DFT results

Task: estimate the hybrid DFT (HSE06) result for a-Al2O3/a-In3GaZn2O8 interface with a nearby oxygen vacancy (4.2 Å into the amorphous In3GaZn2O8 from interface 2, at a site bonded to 3 In) (remark: one site in one model; shallow levels aren't counted; the defect moves or rebonds away from this site; a lower structure may be missing).
Answer: thermodynamically stable charge state for all Fermi levels in the gap of amorphous In3GaZn2O8 2 e